## TaO2 [I41/a], +4.5% shear strain between [110] and [001]
HSE06 hybrid DFT results
lowest zone-center optical phonon frequency (negative if imaginary): 57.32 1/cm

## Ag5 Mg4 Zr1 [No. 123]
WC results
E_form: -0.2 eV/atom

## Pt7Ge [Fm-3m]
PET-OMAD-S (machine-learned potential) results
polycrystalline shear modulus in the Voigt-Reuss-Hill approximation: 50.13 GPa
VRH Young's modulus: 141.0 GPa
single-crystal elastic constant C11: 293.8 GPa
single-crystal elastic constant C12: 231.0 GPa
single-crystal elastic constant C44: 68.60 GPa
isotropic Poisson ratio (VRH): 0.407

## Ga1 Li1 S1 Te1 [No. 9]
DFT (PBEsol) results
polycrystalline shear modulus in the Voigt-Reuss-Hill approximation: 16.39 GPa
VRH Young's modulus: 42.79 GPa
isotropic Poisson ratio (VRH): 0.306
longitudinal sound velocity vl (polycrystalline): 3.795 km/s
transverse wave speed cT in a polycrystalline solid: 2.008 km/s

## As1 Pb1 Pd5 [No. 123], -0.8% biaxial strain parallel to (001)
r2SCAN meta-GGA results
reflectance at 589 nm: 63.82 %
refractive index at 589 nm: 2.820
k (589 nm): 4.072
refractive index at 193 nm: 1.535
k (193 nm): 1.744

## Pt1 S6 Zr2 [No. 162], +1% biaxial strain parallel to (0001)
rev-vdW-DF2 results
mean atomic volume: 22 Å3/atom

## Bi2AlS4I [C2/m], +2% biaxial strain in the (001) plane
HSE06 hybrid DFT results
calculated bandgap energy: 2.2 eV

## AgInSeTe [R3m], +1.2% biaxial strain in the (0001) plane
TM results
mean atomic volume: 31 Å3/atom

## CoMn [P-3m1]
HSE06 hybrid DFT results
remark: doubtful
mean atomic volume: 13 Å3/atom

## O8 P2 Zn3 [No. 2], under uniaxial strain of -2.25% in the [010] direction, other dimensions fixed
evGW0@PBEsol results
remark: doubtful: the pseudopotential, basis or grid may have caused an error
calculated bandgap energy: 6.2 eV

## Fe2 Ni1 [No. 71], +1% biaxial strain parallel to (010)
r2SCAN meta-GGA results
remark: doubtful: it relaxed to a cell whose proportions differ from the given one's by over 8%
electronic DOS in a window of about ±0.2 eV centered on the Fermi energy: 0.588 states/eV per atom
⟨vF⟩: 4.257 10⁵ m/s
spin polarization ratio near the Fermi energy: -57.14 %
maximum local spin moment: 2.916 Bohr magnetons
total energy per atom referenced to zero strain: 0.988 meV atom⁻¹
mean in-plane stress σ∥ (positive = tensile): 1.366 GPa

## In1 Mn5 [No. 65]
DFT (PBEsol) results
lowest zone-center optical phonon frequency (negative if imaginary): 143.7 1/cm